Computed values

[DFT (r2SCAN)] amorphous Ta62Mg38 oxide (remark: a learned potential made the glass): static dielectric constant = 14.952
[DFT (r2SCAN)] silicon calcium oxynitride glass (Ca/(Si+Ca) = 0.16, N/(N+O) = 0.72) (remark: a learned potential made the glass): static dielectric constant = 8.934
[DFT (r2SCAN)] amorphous Y62Nb38 oxide (remark: a learned potential made the glass): static dielectric constant = 20.761
[DFT (r2SCAN)] silicon aluminum oxynitride glass (Al/(Si+Al) = 0.35, N/(N+O) = 0.22) (remark: a learned potential made the glass): static dielectric constant = 6.469
[DFT (r2SCAN)] Ge0.34As0.3Se0.36 glass (remark: a learned potential made the glass): static dielectric constant = 15.700
[DFT (r2SCAN)] Si4N3H3 glass (2.287 g/cc) (remark: a learned potential made the glass): static dielectric constant = 7.768
[r2SCAN+rVV10] As0.25Te0.49Se0.26 glass (remark: a learned potential made the glass): static dielectric constant = 28.2
[DFT (r2SCAN)] Y0.65Sr0.3Al0.05O1.35 glass (remark: a learned potential made the glass): static dielectric constant = 16.290
[DFT (r2SCAN)] Hf0.6Y0.27Al0.13O1.8 glass (remark: a learned potential made the glass): static dielectric constant = 17.248
[DFT (r2SCAN)] Nb0.76Hf0.24O2.38 glass (remark: a learned potential made the glass): static dielectric constant = 19.308
[DFT (r2SCAN)] Sn0.71Ga0.21In0.08Ox glass (remark: a learned potential made the glass): static dielectric constant = 13.784
[DFT (r2SCAN)] Ge0.28Si0.3Te0.05Se0.37 glass (remark: a learned potential made the glass): static dielectric constant = 13.299
[DFT (r2SCAN)] Sn0.74In0.19Si0.07O1.91 glass (remark: a learned potential made the glass): static dielectric constant = 14.033
[DFT (r2SCAN)] Ge0.16As0.06Sb0.1S0.68 glass (remark: a learned potential made the glass): static dielectric constant = 7.873
[DFT (r2SCAN)] Al0.42Zn0.28Si0.24P0.06O1.54 glass (remark: a learned potential made the glass): static dielectric constant = 8.120
[DFT (r2SCAN)] Ge0.09Se0.75S0.16 glass (remark: a learned potential made the glass): static dielectric constant = 7.414
[DFT (r2SCAN)] Sn0.74Zn0.17Ge0.09O1.83 glass (remark: a learned potential made the glass): static dielectric constant = 14.515
[DFT (r2SCAN)] Si0.57Ge0.29Ca0.14O1.86 glass (remark: a learned potential made the glass): static dielectric constant = 5.878
[DFT (r2SCAN)] Si0.37Hf0.34Al0.29O1.86 glass (remark: a learned potential made the glass): static dielectric constant = 9.276
[DFT (r2SCAN)] hafnium lanthanum aluminum oxynitride glass (La/(Hf+La+Al) = 0.17, Al/(Hf+La+Al) = 0.14, N/(N+O) = 0.27) (remark: a learned potential made the glass): static dielectric constant = 21.115
[r2SCAN+rVV10] Si0.23Te0.77 glass (remark: a learned potential made the glass): static dielectric constant = 17.5
[DFT (r2SCAN)] Hf0.65Zr0.19Y0.11Ti0.05O1.94 glass (remark: a learned potential made the glass): static dielectric constant = 20.839
[DFT (r2SCAN)] amorphous Hf75Ti25 oxide (remark: a learned potential made the glass): static dielectric constant = 20.583
[DFT (r2SCAN)] Si0.5Li0.25Sr0.25O1.38 glass (remark: a learned potential made the glass): static dielectric constant = 7.974
[DFT (r2SCAN)] Ga0.59Al0.23W0.13Sn0.05O1.72 glass (remark: a learned potential made the glass): static dielectric constant = 10.356
[DFT (r2SCAN)] amorphous Si65B35 oxide (remark: a learned potential made the glass): static dielectric constant = 3.546
[DFT (r2SCAN)] Si0.53Ca0.47O1.53 glass (remark: a learned potential made the glass): static dielectric constant = 8.787
[DFT (r2SCAN)] silicon boron magnesium oxynitride glass (B/(Si+B+Mg) = 0.26, Mg/(Si+B+Mg) = 0.12, N/(N+O) = 0.59) (remark: a learned potential made the glass): static dielectric constant = 7.132
[DFT (r2SCAN)] Zn0.29In0.27Ge0.23Sn0.21O1.58 glass (remark: a learned potential made the glass): static dielectric constant = 14.231
[DFT (r2SCAN)] amorphous Al54Si46 oxide (remark: a learned potential made the glass): static dielectric constant = 6.142
[DFT (r2SCAN)] Ga0.3As0.21Se0.49 glass (remark: a learned potential made the glass): static dielectric constant = 11.307
[DFT (r2SCAN)] amorphous Hf90Zr10 oxide (remark: a learned potential made the glass): static dielectric constant = 22.156